DFT results

We ran PET-OMat-S+D3(BJ) (machine-learned potential) on Cl substituting for S (next to 2 Cd and 2 Zn) in Mg2CdZn3S6 (Cm) (1 in 12) and found that its substitutional energy is 0.73 eV.
We ran hybrid DFT (HSE06) on the point defect Be_Si in stishovite (SiO2) (P4_2/mnm, no. 136) (1 out of 16) (remark: doubtful: it includes the strain energy of another functional's geometry) and found that its substitutional energy is 7.25 eV.
When the point defect Ge_Al in AlLa3BeS7 (P6_3, no. 173) (1 out of 4) is calculated with r2SCAN+D3(BJ), the substitutional energy is 3.10 eV.
We ran DFT (r2SCAN) on the point defect Sn_In (next to 1 In and 3 S) in GaIn3SeS3 (Pm, no. 6) (1 out of 12) (remark: doubtful: the cells may be in different spin or electronic states, so their differences needn't come from the stated change) and found that its substitutional energy is 1.51 eV.
We ran r2SCAN+rVV10 on the point defect Ba_Ca (site 2 of 3) in Hf4Ca3SrO12 (Pm, no. 6) (1 out of 6) and found that its substitutional energy is 0.56 eV.
We ran DFT (r2SCAN) on As substituting for Sb in In4P3Sb (Amm2) (1 in 4) and found that its substitutional energy is -0.53 eV.
When the point defect S_N in Ga6NP2As3 (Pm, no. 6) (1 out of 4) is calculated with DFT (LDA) (remark: doubtful: it includes the strain energy of another functional's geometry), the substitutional energy is -1.60 eV.
We ran r2SCAN+SOC on the point defect Bi_Ti in Ti4HfN4 (I4/m, no. 87) (1 out of 16) (remark: doubtful: it includes the strain energy of another functional's geometry) and found that its substitutional energy is 8.49 eV.
We ran DFT (r2SCAN) on Zn substituting for In in Au3InBi2 (C2/m) (1 in 6) (remark: doubtful: it includes the strain energy of another functional's geometry) and found that its substitutional energy is 0.54 eV.
When the point defect Be_Pd in InPd3 (Pm-3m, no. 221) (1 out of 24) is calculated with DFT-PBEsol, the substitutional energy is -0.27 eV.
When In substituting for Mg (next to 6 Mg and 8 Y) in Mg3Y4Ga (P4/mmm) (1 in 12) is calculated with DFT-PBEsol, the substitutional energy is -1.15 eV.
We ran rev-vdW-DF2 on Pb substituting for In in Pt7In (Fm-3m) (1 in 4) (remark: doubtful: it includes the strain energy of another functional's geometry) and found that its substitutional energy is 1.22 eV.
When the point defect Te_S in SnY4N2S (P-6m2, no. 187) (1 out of 4) is calculated with BLYP (remark: doubtful: it includes the strain energy of another functional's geometry), the substitutional energy is 2.65 eV.
We ran DFT-PBEsol on Cl substituting for S (site 2 of 4) in SrB2S4 (Cc) (1 in 24) and found that its substitutional energy is 1.42 eV.
When the point defect Mn_W (next to 6 Mo and 2 W) in Mo7W5 (C2/m, no. 12) (1 out of 15) is calculated with hybrid DFT (HSE06) (remark: doubtful: it includes the strain energy of another functional's geometry), the substitutional energy is 0.95 eV.
When Cr substituting for Mn in TaMnB4 (P6/mmm) (1 in 8) is calculated with hybrid DFT (HSE06) (remark: doubtful: it includes the strain energy of another functional's geometry), the substitutional energy is -1.09 eV.
We ran hybrid DFT (HSE06) on Mo substituting for Zr (site 2 of 2) in Zr4AuC2As (P-6m2) (1 in 16) and found that its substitutional energy is 1.58 eV.
We ran DFT (r2SCAN) on Li substituting for Cu in YCuOSe (P4/nmm) (1 in 8) and found that its substitutional energy is -1.95 eV.
When Si substituting for Al in Nb6PtAl (Pm-3) (1 in 4) is calculated with GAM, the substitutional energy is -1.47 eV.
When the point defect N_C (site 2 of 2) in Si4C3Ge (Pmm2, no. 25) (1 out of 12) is calculated with DFT (r2SCAN), the substitutional energy is -1.22 eV.
When the point defect Li_Sn in Cu3Au-type SnPt3 (1 out of 8) is calculated with DFT (r2SCAN), the substitutional energy is -0.25 eV.
We ran DFT (r2SCAN) on the point defect Al_Sn (site 1 of 4) in SnSiGe2 (P3m1, no. 156) (1 out of 12) and found that its substitutional energy is -0.37 eV.
When Mn substituting for Ti (site 2 of 2) in HfTi4NbN6 (P4/mmm) (1 in 16) is calculated with MACE-MPA-0 (machine-learned potential), the substitutional energy is 3.29 eV.
When the point defect Si_Ge in Co2Mg2Ge (C2/m, no. 12) (1 out of 6) is calculated with DFT-PBEsol, the substitutional energy is -0.46 eV.
When the point defect Cs_Rb (10-fold site) in CoRb5TeO2 (P4/mmm, no. 123) (1 out of 20) is calculated with DFT-PBEsol, the substitutional energy is -0.04 eV.
When the point defect Sb_Mo in MoP2 (Cmc2_1, no. 36) (1 out of 12) is calculated with optB88-vdW (remark: doubtful: it includes the strain energy of another functional's geometry), the substitutional energy is 5.11 eV.
We ran N12 on the point defect Sc_Ta (site 2 of 2) in MoVTa4C4 (P-1, no. 2) (1 out of 12) (remark: doubtful: it includes the strain energy of another functional's geometry) and found that its substitutional energy is 0.02 eV.
We ran r2SCAN+SOC on the point defect Al_Sn in SnGa2La2 (P4/mbm, no. 127) (1 out of 6) (remark: doubtful: it includes the strain energy of another functional's geometry) and found that its substitutional energy is 0.63 eV.
When the point defect Mn_Sc in 2H-CuScO2 (1 out of 8) is calculated with DFT (r2SCAN) (remark: doubtful: two programs disagree under PBEsol), the substitutional energy is 4.78 eV.
When Ti substituting for Sc (10-fold site) in Sc3FeSi3 (C2/m) (1 in 18) is calculated with MACE-MPA-0 (machine-learned potential), the substitutional energy is 0.32 eV.
We ran DFT (r2SCAN) on a vanadium-for-Ti substitution in Ir3Ti (P6_3/mmc, no. 194) (1 out of 6) and found that its substitutional energy is 0.74 eV.
We ran DFT (r2SCAN) on the point defect Pb_Al in D0c AlPt3 (1 out of 8) and found that its substitutional energy is 2.81 eV.